Computed values

Within DFT (PBEsol), Ti5Co3Al2 (110) [P4/mmm, no. 123] (slab thickness = 4.0 Å) is found to have an E_surf of 1.91 J m⁻². Ru4Rh3Ni (11-20) [P-6m2, no. 187] (slab thickness = 6.7 Å) was studied in DFT (PBEsol), where its E_surf equals 3.30 J m⁻².